Calculated properties

Calculations on AlGaInN₄Sc (space group Cm, no. 8) with GGA-PBEsol (remark: doubtful: the cell and its end members may not have kept one structure) yield a formation energy referenced to the Cm phases of ScInAl₂N₄ and ScInGa₂N₄ of 1.721 meV atom⁻¹.